Calculated properties

- monoclinic Sn3Au8Sr2Ba (C2/m, no. 12): r²SCAN nearest neighbours (Au–Sn) 2.74 Å, nearest neighbours (Au–Au) 2.79 Å, nearest neighbours (Sr–Au) 3.19 Å, nearest neighbours (Ba–Au) 3.24 Å
- hexagonal AuGdSi (P6_3/mmc, no. 194): r²SCAN nearest neighbours (Au–Si) 2.46 Å, nearest neighbours (Gd–Au) 3.19 Å
- rhombohedral SnFe8Zr3 (R3m, no. 160): r²SCAN nearest neighbours (Fe–Fe) 2.49 Å, nearest neighbours (Zr–Fe) 2.90 Å, nearest neighbours (Fe–Sn) 2.93 Å
- cubic In2Sc6B (Fm-3m, no. 225): r²SCAN nearest neighbours (Sc–B) 2.28 Å, nearest neighbours (Sc–In) 3.25 Å
- tetragonal BiFe2Y5 (I4/mcm, no. 140): r²SCAN nearest neighbours (Fe–Fe) 2.45 Å, nearest neighbours (Y–Fe) 2.95 Å, nearest neighbours (Y–Bi) 3.29 Å
- KPuO3 (Pm-3m): r2SCAN+U nearest neighbours (Pu–O) 2.13 Å, nearest neighbours (K–O) 3.02 Å
- monoclinic ZnCs3F6 (C2/m, no. 12): r²SCAN nearest neighbours (Zn–F) 1.95 Å, nearest neighbours (Cs–F) 2.77 Å
- rhombohedral CrCu3Te3S (R3m, no. 160): r²SCAN nearest neighbours (Cr–S) 2.22 Å, nearest neighbours (Cu–S) 2.28 Å, nearest neighbours (Cr–Te) 2.56 Å
- BaHgPdF6 (C2): r²SCAN nearest neighbours (Pd–F) 1.94 Å, nearest neighbours (Hg–F) 2.08 Å, nearest neighbours (Ba–F) 2.65 Å
- tetragonal In14AgMg (P4/mmm, no. 123): r²SCAN nearest neighbours (Ag–In) 3.19 Å, nearest neighbours (In–In) 3.21 Å, nearest neighbours (Mg–In) 3.23 Å
- Ca3Ni4Si4N3 (I4/mmm): r²SCAN nearest neighbours (Si–N) 1.68 Å, nearest neighbours (Ni–Si) 2.24 Å, nearest neighbours (Ca–N) 2.38 Å
- VPd14Ga (P4/mmm): r²SCAN nearest neighbours (V–Pd) 2.70 Å, nearest neighbours (Pd–Ga) 2.71 Å, nearest neighbours (Pd–Pd) 2.71 Å
- Ca3CuAu6Ge4 (Imm2): r²SCAN nearest neighbours (Au–Ge) 2.55 Å, nearest neighbours (Ge–Ge) 2.62 Å, nearest neighbours (Cu–Au) 2.64 Å, nearest neighbours (Cu–Ge) 2.64 Å, nearest neighbours (Ca–Au) 3.03 Å
- monoclinic ScMg2LiSe4 (P2/m, no. 10): r²SCAN nearest neighbours (Li–Se) 2.68 Å, nearest neighbours (Sc–Se) 2.69 Å, nearest neighbours (Mg–Se) 2.71 Å
- tetragonal RaCs2Br4 (I-42d, no. 122): r2SCAN+rVV10 nearest neighbours (Ra–Br) 3.39 Å, nearest neighbours (Cs–Br) 3.51 Å
- rhombohedral NiCoSi4 (R-3m, no. 166): r²SCAN nearest neighbours (Co–Si) 2.28 Å, nearest neighbours (Ni–Si) 2.32 Å